Calculated properties

compound & case & method & remark & isotropic ¹⁷⁷Hf hyperfine coupling a [MHz] & axial ¹⁷⁷Hf hyperfine coupling b (A∥ = a + 2b) [MHz] \\
\hline
m-HfO$_{2}$ & defect pair of Cu at an interstitial site and a Sn dopant on a Hf site, charge +2, spin 1/2, about C1 symmetry, nucleus: Hf with 7 O at 2.05 to 2.21 Å, 2.96 Å from the atom with the most spin & DFT-HSE06 & hardly checked against measurements for such a metal; the isotropic part lacks core polarization & -3.68 & 0.13 \\